First-principles data

Pt5Pd2Zn (space group I4/mmm, no. 139), Al incorporated on the Pt sublattice (next to 8 Pt and 4 Zn), site fraction 1/25; PET-OMat-S (machine-learned potential); substitution energy -2.24 eV
FeCo2Ni2 (space group I4mm, no. 107), Ru incorporated on the Co sublattice (next to 8 Co and 4 Fe), site fraction 1/18; r²SCAN; substitution energy 0.66 eV